Simulation summary

Formula & Case & Theory & Remark & Result \\
\hline
a-In-Zn-O (cation ratio In:Zn = 1:5) & Zn atom (bonded to 4 O; 3.71 Å from the defect) at interstitial H (charge -1; as a hydroxyl; nearest metals Zn at 2.5 Å, Zn at 2.5 Å, Zn at 2.6 Å, Zn at 2.7 Å and In at 2.9 Å) & HSE06 on r²SCAN geometries & such values missed their lab check; a learned potential made the glass; it may ionize in a larger cell; metals trap two of the electrons, and in HSE06 such forms are almost never as stable as charge +1; includes a lasting rearrangement of the glass & QCC C_Q for Zn-67 15.2 MHz \\
a-In-Zn-O (cation ratio In:Zn = 1:2) & Zn atom (bonded to 4 O; 3.32 Å from the defect) at an O vacancy (charge +2; the missing O was bonded to 1 In and 3 Zn; nearest metals Zn at 1.8 Å, In at 2.5 Å, Zn at 2.5 Å, Zn at 2.6 Å and In at 3.3 Å) & r²SCAN & such values missed their lab check; a learned potential made the glass; includes a lasting rearrangement of the glass & QCC C_Q for Zn-67 -13.3 MHz; EFG tensor asymmetry 0.77 \\
amorphous In-Ga-Zn-O (In:Ga:Zn = 1:3:6) & Zn atom (bonded to 4 O; 3.67 Å from the defect) at an O vacancy (charge +2; the missing O was bonded to 1 Ga and 3 Zn; nearest metals Zn at 2.2 Å, Ga at 2.3 Å, Zn at 2.5 Å, Zn at 2.6 Å and Ga at 3.1 Å) & r²SCAN & such values missed their lab check; a learned potential made the glass; includes a lasting rearrangement of the glass & QCC C_Q for Zn-67 20.8 MHz; EFG tensor asymmetry 0.38 \\
a-Ga-Zn-O (cation ratio Ga:Zn = 1:5) & Zn atom (bonded to 4 O; 3.11 Å from the defect) at an O vacancy (charge +2; the missing O was bonded to 5 Zn; nearest metals Zn at 2.3 Å, Zn at 2.3 Å, Zn at 2.4 Å, Zn at 2.6 Å and Zn at 2.7 Å) & LAK on r²SCAN geometries & such values missed their lab check; a learned potential made the glass; includes a lasting rearrangement of the glass & QCC C_Q for Zn-67 13.3 MHz \\
amorphous In-Ga-Zn oxide (In:Ga:Zn = 1:1:4) & Zn atom (bonded to 4 O; 3.61 Å from the defect) at an O vacancy holding one H (charge -1; as H on metal; the missing O was bonded to 2 Ga and 2 Zn; nearest metals Zn at 1.3 Å, Ga at 1.9 Å, Ga at 2.4 Å, Zn at 2.5 Å and Zn at 2.9 Å) & HSE06 on r²SCAN geometries & such values missed their lab check; a learned potential made the glass; metals trap two of the electrons, and in HSE06 such forms are almost never as stable as charge +1 & QCC C_Q for Zn-67 13.2 MHz \\
amorphous Ga-Zn oxide (Ga:Zn = 2:1) & Zn atom (bonded to 4 O; 3.09 Å from the defect) at interstitial H (charge +1; as a hydroxyl; nearest metals Ga at 2.3 Å, Zn at 2.6 Å, Zn at 2.6 Å, Ga at 3.1 Å and Zn at 3.1 Å) & HSE06 on r²SCAN geometries & such values missed their lab check; a learned potential made the glass & QCC C_Q for Zn-67 -24.8 MHz \\
a-In-Zn-O (cation ratio In:Zn = 1:1) & Zn atom (bonded to 4 O; 3.94 Å from the defect) at an O vacancy holding two H (charge +2; as one H on metal and a hydroxyl; the missing O was bonded to 3 In; nearest metals In at 1.9 Å, In at 2.3 Å, In at 2.7 Å, Zn at 3.3 Å and Zn at 3.4 Å) & LAK on r²SCAN geometries & such values missed their lab check; a learned potential made the glass; includes a lasting rearrangement of the glass & QCC C_Q for Zn-67 35.9 MHz \\
amorphous InGaZnO4 (cooled at 3 K/ps) & Zn atom (bonded to 4 O at 1.92 to 2.16 Å), defect-free, quenched sample 6 & LAK on r²SCAN geometries & such values missed their lab check; a learned potential made the glass & QCC C_Q for Zn-67 -27.4 MHz \\